DFT results

| Crystal | Space group | Theory | Result |
|---|---|---|---|
| AuGaAlSb3 | Imm2 | PBEsol | mean atomic volume 28.7 Å³/atom |
| NiPdCo<sub>5</sub> | Cm, no. 8 | PBE | calculated band gap E<sub>g</sub> 0.00 eV |